compound & symmetry & method & remark & result \\
\hline
HfRuIrAl & F-43m & r²SCAN & - & NN Hf–Ir separation 2.71 angstrom; NN Hf–Ru separation 2.71 angstrom; NN Ru–Al separation 2.71 angstrom \\
Br2 Cs2 F4 Te1 & I4/mmm, #139 & r²SCAN with spin–orbit coupling & - & spin-splitting energy ΔE (VB) 0.00 meV; valence-band linear Rashba/Dresselhaus spin-splitting coefficient 0.00 eV Å; spin splitting of the conduction band 0.00 meV; k-linear conduction-band spin-splitting coefficient 0.00 eV Å \\
Ba2 Ge1 Pd6 Sb1 & C2/m, #12 & r²SCAN & - & real dielectric function ε$_1$(633 nm) 2.4; imaginary relative permittivity (2nk) at 633 nm 18 \\
LiAgInF$_5$ (lithium silver indium fluoride) & C2/c, #15 & r²SCAN & - & m$_e$* 0.59 mₑ \\
CrTa$_4$Se$_4$ (chromium tantalum selenide) & Pbam, #55 & r²SCAN+rVV10 & - & incompressibility 37 GPa \\
MgZn2-type ErOs$_2$ & - & r²SCAN & 4f levels left out & calculated E$_{gap}$ with SO coupling 0.00 eV \\
intermetallic Sc$_8$CoGa$_3$ & P6$_3$mc, #186 & r²SCAN & - & average Bader volume of Sc 13.3 Å3; average Bader volume of Co 32.1 Å3; average Bader volume of Ga 34.0 Å3 \\
intermetallic Ag$_7$Au$_5$ & C2/m, #12 & r²SCAN & - & N(E$_F$) 0.26 per eV per atom \\